Relaxed structures from a DFT study of Nb on Al's site at the 1/2⟨110⟩ edge dislocation in Al (Fm-3m)

They can include metastable forms and reference structures, such as a clean host or a free molecule. Learned potentials proposed many of the starting structures, and made any amorphous part.

The defect in the perfect supercell (Al287Nb), relaxed in PBEsol with the first 48 atoms held:
288
Lattice="22.7141 0 0 11.357 20.8642 0 0 0 9.8355" pbc="T T T"
Al 5.679 6.955 0
Al 8.518 6.955 0
Al 11.357 6.955 0
Al 14.196 6.955 0
Al 9.937 2.318 0.82
Al 18.455 9.273 0.82
Al 21.294 9.273 0.82
Al 24.134 9.273 0.82
Al 21.294 16.228 0.82
Al 8.518 4.637 1.639
Al 11.357 4.637 1.639
Al 19.875 11.591 1.639
Al 22.714 11.591 1.639
Al 9.937 0 2.459
Al 7.098 6.955 2.459
Al 9.937 6.955 2.459
Al 12.777 6.955 2.459
Al 21.294 13.91 2.459
Al 17.036 9.273 3.279
Al 19.875 9.273 3.279
Al 22.714 9.273 3.279
Al 25.553 9.273 3.279
Al 9.937 4.637 4.098
Al 21.294 11.591 4.098
Al 5.679 6.955 4.918
Al 8.518 6.955 4.918
Al 11.357 6.955 4.918
Al 14.196 6.955 4.918
Al 9.937 2.318 5.737
Al 18.455 9.273 5.737
Al 21.294 9.273 5.737
Al 24.134 9.273 5.737
Al 21.294 16.228 5.737
Al 8.518 4.637 6.557
Al 11.357 4.637 6.557
Al 19.875 11.591 6.557
Al 22.714 11.591 6.557
Al 9.937 0 7.377
Al 7.098 6.955 7.377
Al 9.937 6.955 7.377
Al 12.777 6.955 7.377
Al 21.294 13.91 7.377
Al 17.036 9.273 8.196
Al 19.875 9.273 8.196
Al 22.714 9.273 8.196
Al 25.553 9.273 8.196
Al 9.937 4.637 9.016
Al 21.294 11.591 9.016
Al 8.516 -0.001 0.001
Al 11.357 0.002 0.004
Al 14.194 0 0.003
Al 17.038 6.954 0.002
Al 19.88 6.952 0.002
Al 22.713 6.952 0
Al 14.211 13.899 0.001
Al 25.549 13.909 0
Al 28.378 13.899 0.002
Al 31.246 20.847 0.005
Al 34.054 20.841 0.006
Al 1.418 2.314 0.825
Al 4.257 2.316 0.82
Al 7.097 2.316 0.821
Al 12.775 2.317 0.822
Al 15.618 2.314 0.825
Al 18.458 2.319 0.825
Al 21.297 2.296 0.835
Al 7.098 9.27 0.824
Al 9.936 9.277 0.818
Al 12.774 9.27 0.821
Al 15.616 9.272 0.821
Al 26.974 9.272 0.819
Al 9.939 16.244 0.796
Al 12.808 16.207 0.832
Al 15.628 16.221 0.824
Al 18.458 16.234 0.817
Al 24.133 16.233 0.82
Al 26.958 16.218 0.826
Al 29.781 16.203 0.829
Al 2.837 4.633 1.641
Al 5.678 4.635 1.639
Al 14.196 4.635 1.638
Al 17.038 4.634 1.642
Al 19.879 4.633 1.643
Al 22.711 4.632 1.643
Al 8.518 11.591 1.631
Al 11.355 11.591 1.633
Al 14.197 11.587 1.64
Al 17.038 11.588 1.64
Al 25.552 11.588 1.64
Al 28.391 11.585 1.64
Al 11.347 18.548 1.618
Al 14.18 18.529 1.632
Al 17.032 18.545 1.636
Al 19.871 18.547 1.64
Al 22.715 18.547 1.641
Al 25.556 18.549 1.642
Al 28.405 18.533 1.634
Al 31.242 18.548 1.627
Al 9.937 13.9 2.443
Al 15.597 20.853 2.446
Al 26.99 20.857 2.45
Al 12.78 0.001 2.461
Al 18.48 -0.001 2.462
Al 21.298 0.019 2.519
Al 4.258 6.954 2.461
Al 15.617 6.954 2.461
Al 18.459 6.954 2.462
Al 21.294 6.956 2.46
Al 24.133 6.954 2.46
Al 12.785 13.896 2.459
Al 15.625 13.899 2.461
Al 18.461 13.91 2.459
Al 24.128 13.911 2.46
Al 26.962 13.901 2.464
Al 29.799 13.895 2.46
Al 12.752 20.857 2.458
Al 18.45 20.861 2.457
Al 11.364 16.221 3.237
Al 31.224 16.218 3.242
Al 2.84 2.318 3.276
Al 5.677 2.316 3.276
Al 8.519 2.314 3.28
Al 11.354 2.317 3.276
Al 14.192 2.314 3.277
Al 17.035 2.319 3.275
Al 19.876 2.326 3.297
Al 22.714 2.33 3.3
Al 5.679 9.271 3.277
Al 8.517 9.274 3.279
Al 11.355 9.274 3.278
Al 14.195 9.27 3.279
Al 14.207 16.221 3.288
Al 17.036 16.226 3.28
Al 19.877 16.23 3.276
Al 22.712 16.226 3.279
Al 25.552 16.227 3.282
Al 28.382 16.221 3.293
Al 4.259 4.639 4.097
Al 7.098 4.632 4.099
Al 12.776 4.634 4.097
Al 15.616 4.64 4.097
Al 18.46 4.639 4.099
Al 21.296 4.637 4.105
Al 24.134 4.641 4.1
Al 7.098 11.587 4.097
Al 9.935 11.591 4.092
Al 12.772 11.589 4.098
Al 15.615 11.588 4.099
Al 18.456 11.594 4.099
Al 24.134 11.596 4.098
Al 26.973 11.589 4.099
Al 12.779 18.545 4.093
Al 15.615 18.543 4.095
Al 18.457 18.547 4.097
Al 21.294 18.546 4.098
Al 24.132 18.545 4.099
Al 26.974 18.55 4.101
Al 29.809 18.548 4.103
Al 32.651 18.546 4.098
Al 2.85 0.007 4.903
Al 5.679 0.001 4.915
Al 8.52 0.002 4.917
Al 14.195 0.002 4.917
Al 17.024 0.008 4.908
Al 17.036 6.958 4.918
Al 19.877 6.954 4.919
Al 22.714 6.954 4.917
Al 25.553 6.957 4.92
Al 8.517 13.898 4.896
Al 11.355 13.901 4.9
Al 14.197 13.909 4.921
Al 17.039 13.914 4.919
Al 19.878 13.912 4.92
Al 22.712 13.914 4.917
Al 25.554 13.912 4.92
Al 28.391 13.91 4.921
Al 22.712 20.862 4.92
Al 0.008 0.01 4.954
Al 19.867 0.008 4.959
Al 1.433 2.333 5.737
Al 4.269 2.327 5.732
Al 7.103 2.317 5.736
Al 12.77 2.318 5.737
Al 15.606 2.329 5.735
Al 18.446 2.333 5.738
Al 7.099 9.274 5.737
Al 9.938 9.272 5.737
Al 12.772 9.274 5.734
Al 15.615 9.274 5.735
Al 26.974 9.274 5.735
Al 9.933 16.209 5.677
Al 12.751 16.229 5.735
Al 15.599 16.236 5.747
Al 18.452 16.227 5.735
Al 24.138 16.231 5.74
Al 29.836 16.235 5.738
Al 21.295 2.328 5.754
Al 26.991 16.239 5.75
Al 2.841 4.643 6.557
Al 5.68 4.64 6.557
Al 14.194 4.64 6.556
Al 17.035 4.641 6.556
Al 19.877 4.636 6.564
Al 22.713 4.637 6.566
Al 8.52 11.596 6.554
Al 11.353 11.595 6.553
Al 14.193 11.594 6.555
Al 17.036 11.593 6.558
Al 25.554 11.593 6.557
Al 28.395 11.595 6.555
Al 11.346 18.544 6.569
Al 17.032 18.543 6.554
Al 19.873 18.545 6.555
Al 22.717 18.545 6.557
Al 25.557 18.548 6.561
Al 31.241 18.544 6.579
Al 14.184 18.559 6.562
Al 28.408 18.563 6.565
Al 1.45 0.025 7.367
Al 4.274 0.01 7.37
Al 15.603 0.007 7.372
Al 18.424 0.02 7.365
Al 4.258 6.956 7.378
Al 15.616 6.956 7.376
Al 18.458 6.958 7.375
Al 21.296 6.951 7.379
Al 24.133 6.958 7.373
Al 9.934 13.932 7.362
Al 12.774 13.909 7.372
Al 15.614 13.914 7.372
Al 18.456 13.911 7.374
Al 24.134 13.912 7.376
Al 26.974 13.912 7.377
Al 29.814 13.914 7.371
Al 32.65 20.848 7.401
Al 18.456 20.859 7.376
Al 24.13 20.859 7.38
Al 2.853 2.329 8.194
Al 5.683 2.319 8.196
Al 8.517 2.319 8.198
Al 11.355 2.316 8.198
Al 14.193 2.321 8.201
Al 17.021 2.329 8.195
Al 19.869 2.3 8.199
Al 22.719 2.3 8.198
Al 5.681 9.274 8.198
Al 8.519 9.276 8.197
Al 11.352 9.275 8.194
Al 14.194 9.274 8.194
Al 11.343 16.244 8.191
Al 14.183 16.231 8.203
Al 17.037 16.228 8.194
Al 19.874 16.226 8.193
Al 22.715 16.229 8.196
Al 25.553 16.23 8.199
Al 28.407 16.233 8.205
Al 31.248 16.251 8.19
Al 4.26 4.638 9.019
Al 7.098 4.637 9.017
Al 12.776 4.636 9.017
Al 15.614 4.639 9.019
Al 18.458 4.633 9.019
Al 21.295 4.613 9.023
Al 24.131 4.632 9.016
Al 7.101 11.596 9.016
Al 9.937 11.615 9.009
Al 12.774 11.595 9.013
Al 15.617 11.589 9.013
Al 18.455 11.591 9.015
Al 24.133 11.59 9.014
Al 26.971 11.59 9.013
Al 12.755 18.546 9.021
Al 15.619 18.546 9.015
Al 18.455 18.546 9.013
Al 21.294 18.546 9.016
Al 24.134 18.547 9.018
Al 26.97 18.546 9.017
Al 29.834 18.546 9.011
Nb 32.651 18.546 9.016
Al 5.678 -0.002 9.833
Al 25.551 6.954 9.834
Al 8.512 13.928 9.834
Al 11.362 13.928 9.833
Al 17.038 13.907 9.831
Al 19.876 13.912 9.834
Al 22.714 13.909 9.834
Al 14.181 20.859 9.827
Al 28.405 20.861 9.829
